Simulation summary

Crystal & Symmetry & System & Functional & Remark & Result \\
\hline
monoclinic hafnium oxide & - & gold incorporated on the hafnium sublattice (Au$_\text{Hf}$), net magnetization 0 μB (q = -3), 1 μB (q = -4) & DFT (r2SCAN) & it has rearranged away from the named sites; one charge is never the lowest (negative U); from an extrapolated curve; such values missed their lab check & relaxation energy (charge -4, from the geometry of charge -3) 1.41 eV; Huang Rhys factor (charge -4, from the geometry of charge -3) 69 \\
diamond cubic Si & Fd-3m & interstitial B, net spin 1 μB at charge 0 and 0 μB at charge -1 & DD-r2SCAN & one charge is never the lowest (negative U); such values missed their lab check & relaxation energy (charge 0, from the geometry of charge -1) 0.25 eV; Huang Rhys factor (charge 0, from the geometry of charge -1) 11; effective phonon energy (charge 0, along the 0/-1 configuration coordinate) 22 meV; relaxation energy (charge -1, from the geometry of charge 0) 0.22 eV; Huang Rhys factor (charge -1, from the geometry of charge 0) 10; effective phonon energy (charge -1, along the 0/-1 configuration coordinate) 21 meV \\
4H-SiC & P63mc & Cr on Si's site, on the quasi-cubic site of Si, net spin 3 μB at charge -1 and 4 μB at charge -2 & HISS & such values missed their lab check & relaxation energy (charge -1, from the geometry of charge -2) 0.41 eV; Huang Rhys factor (charge -1, from the geometry of charge -2) 5.0; effective phonon energy (charge -1, along the -1/-2 configuration coordinate) 75 meV; relaxation energy (charge -2, from the geometry of charge -1) 0.40 eV; Huang Rhys factor (charge -2, from the geometry of charge -1) 5.0; effective phonon energy (charge -2, along the -1/-2 configuration coordinate) 73 meV \\
InGaZnO4 & P2/m & Sn on In's site next to a vacancy of O, with its cations ordered, on the In site with 6 O neighbours at a mean 2.19 Å and the O site with 1 Ga + 3 In neighbours at a mean 2.15 Å, net spin 0 μB at charge +3 and 1 μB at charge +2, in a metastable form at charge +2 & HISS & one charge is never the lowest (negative U); the pair isn't bound at some charges; such values missed their lab check & relaxation energy (charge +3, from the geometry of charge +2) 1.36 eV \\
low quartz (silica) & - & hydrogen–gallium defect pair (H$_\text{i}$–Ga$_\text{Si}$), net magnetization 1 μB (q = +1), 0 μB (q = 0) & hybrid DFT (HSE06) & from an extrapolated curve; such values missed their lab check & relaxation energy (charge +1, from the geometry of charge 0) 0.99 eV; Huang Rhys factor (charge +1, from the geometry of charge 0) 22 \\
beta-silicon nitride & P6$_{3}$/m, #176 & gold incorporated on the silicon sublattice (Au$_\text{Si}$), net magnetization 2 μB (q = +1), 1 μB (q = 0) & hybrid DFT (HSE06) & the spin is unsure; such values missed their lab check & relaxation energy (charge +1, from the geometry of charge 0) 0.50 eV; Huang Rhys factor (charge +1, from the geometry of charge 0) 7.8; effective phonon energy (charge +1, along the +1/0 configuration coordinate) 48 meV; relaxation energy (charge 0, from the geometry of charge +1) 0.63 eV; Huang Rhys factor (charge 0, from the geometry of charge +1) 9.1; effective phonon energy (charge 0, along the +1/0 configuration coordinate) 56 meV \\
gallium nitride (GaN) & - & titanium interstitial (Ti$_\text{i}$), net magnetization 0 μB (q = +4), 1 μB (q = +3) & HISS & an unsure charge correction; such values missed their lab check & relaxation energy (charge +4, from the geometry of charge +3) 0.74 eV; Huang Rhys factor (charge +4, from the geometry of charge +3) 16; effective phonon energy (charge +4, along the +4/+3 configuration coordinate) 41 meV; relaxation energy (charge +3, from the geometry of charge +4) 0.83 eV; Huang Rhys factor (charge +3, from the geometry of charge +4) 18; effective phonon energy (charge +3, along the +4/+3 configuration coordinate) 41 meV \\
monoclinic zirconia & P2$_{1}$/c, #14 & lithium incorporated on the zirconium sublattice (Li$_\text{Zr}$), net magnetization 0 μB (q = -1), 1 μB (q = -2) & DD-r2SCAN & one charge is never the lowest (negative U); from an extrapolated curve; such values missed their lab check & relaxation energy (charge -1, from the geometry of charge -2) 3.05 eV; relaxation energy (charge -2, from the geometry of charge -1) 4.20 eV \\